Formula & Symmetry & Functional & Result \\
\hline
HfZr$_{4}$Ag & P4/mmm, #123 & DFT-HSE06 & B$_{0}$ 98 GPa \\
ordered Hf$_{0.75}$Zr$_{0.25}$Se$_{2}$ & P$\bar{3}$m1, #164 & PBE0-1/3 & calculated band gap 2.2 eV \\